Calculated properties

PBE predicts that Cd2Bi (space group No. 191) (at the lattice parameters of In2Bi) (remark: doubtful) has an electronic DOS in a window of about ±0.2 eV centered on the Fermi energy of 0.580 states/eV per atom.
PBE gives Ag3Cu3Sn2 (space group Pmm2) (-2% biaxial strain in the (001) plane) an electronic DOS in a window of about ±0.2 eV centered on the Fermi energy of 0.270 states/eV per atom.
LDA gives Nb2Cr2CN (space group No. 99) (-1.5% strain applied along the [100] axis) an electronic DOS in a window of about ±0.2 eV centered on the Fermi energy of 0.404 states/eV per atom, a strain energy of 3.492 meV per atom and a stress along the uniaxial loading direction (positive for tension) of -6.765 GPa.
PBEsol predicts that fluorite-type nickel disilicide (pressure: 9 GPa) has an electronic DOS in a window of about ±0.2 eV centered on the Fermi energy of 0.290 states/eV per atom and a mean Fermi velocity ⟨v_F⟩ of 6.326 10⁵ m/s.
r2SCAN predicts that aluminum phosphide (space group No. 194) has an electronic DOS in a window of about ±0.2 eV centered on the Fermi energy of 0.098 states/eV per atom and an energy relative to zinc blende of 321.6 meV per atom.
PBEsol gives CuC6 (space group No. 191) an electronic DOS in a window of about ±0.2 eV centered on the Fermi energy of 0.237 states/eV per atom.
PBE predicts that PbZnTe2 (space group No. 140) has an electronic DOS in a window of about ±0.2 eV centered on the Fermi energy of 0.526 states/eV per atom.
optB88-vdW predicts that MoVSe4 (space group No. 187) has an electronic DOS in a window of about ±0.2 eV centered on the Fermi energy of 0.159 states/eV per atom, a spin polarization P close to the Fermi level of -37.45 % and a largest single-site spin moment (m_max) of 1.045 Bohr magnetons.
PBE gives Co2Pt2PdNi (space group No. 12) (biaxially strained by +1% in the (001) plane, cell otherwise fixed) an electronic DOS in a window of about ±0.2 eV centered on the Fermi energy of 1.127 states/eV per atom, a spin polarization P close to the Fermi level of -61.35 %, a largest single-site spin moment (m_max) of 1.961 Bohr magnetons, a strain energy of 3.768 meV per atom and a mean in-plane stress (negative in compression) of 4.434 GPa.
PBE gives GaAlNAs (space group R3m) (+0.5% uniaxial strain along [0001]) an electronic DOS in a window of about ±0.2 eV centered on the Fermi energy of 0.161 states/eV per atom, a mean Fermi velocity ⟨v_F⟩ of 4.886 10⁵ m/s, a strain energy of 0.245 meV per atom and a stress along the uniaxial loading direction (positive for tension) of 0.939 GPa.
PBEsol predicts that AlAs (space group Fm-3m) (on the lattice of AlP) has an electronic DOS in a window of about ±0.2 eV centered on the Fermi energy of 0.324 states/eV per atom and a mean Fermi velocity ⟨v_F⟩ of 7.872 10⁵ m/s.
PBEsol gives Hf2ZrNiSi4 (space group Pm) (+2% uniaxial strain along [010]) an electronic DOS in a window of about ±0.2 eV centered on the Fermi energy of 0.499 states/eV per atom, a strain energy of 2.299 meV per atom and a stress along the uniaxial loading direction (positive for tension) of 2.002 GPa.
PBE gives AuZr2 (space group No. 139) an electronic DOS in a window of about ±0.2 eV centered on the Fermi energy of 0.528 states/eV per atom.
RPBE gives Ti3Pb (space group No. 194) (biaxial ε_∥ = +3.6%, (0001) plane) an electronic DOS in a window of about ±0.2 eV centered on the Fermi energy of 1.466 states/eV per atom, a strain energy of 24.94 meV per atom and a mean in-plane stress (negative in compression) of 5.064 GPa.
rev-vdW-DF2 gives PdSb4 (space group Ccce) an electronic DOS in a window of about ±0.2 eV centered on the Fermi energy of 0.617 states/eV per atom.
PBE predicts that AuZn3 (space group No. 221) has an electronic DOS in a window of about ±0.2 eV centered on the Fermi energy of 0.270 states/eV per atom, an arithmetic mean of the Voigt and Reuss shear moduli of 12.52 GPa, a Hill Young's modulus E_H of 35.98 GPa, an elastic stiffness coefficient c11 of 119.3 GPa, an elastic stiffness coefficient c12 of 82.22 GPa and an elastic stiffness coefficient c44 of 9.59 GPa.